{"formula": "a free-standing (100) film of 6 cation layers cut from polar orthorhombic (Pca21) ZrO2", "case": "polar axis c, with 2 H2O taken up on each face per 26 Å² cell", "xc": "LDA on r2SCAN+rVV10 geometries", "remark": "not checked against measurements; sensitive to the arrangement of H", "size of the vacuum-level shift from one face to the other [eV]": 0.00}
{"formula": "substrate-free HfO2 film 5 cation layers thick, cut parallel to the (101) plane of the tetragonal P42/nmc crystal", "case": "hkl in the 3.6 × 3.6 × 5.2 Å cell setting, 4 HF/45 Å² adsorbed on each face", "xc": "r2SCAN+rVV10", "remark": "not checked against measurements; it may have no barrier to the lower form; sensitive to the arrangement of H; only metastable", "size of the vacuum-level shift from one face to the other [eV]": 0.06, "ΔIP vs. bare film (bulk VBM reference, mean of both surfaces) [eV]": -1.04}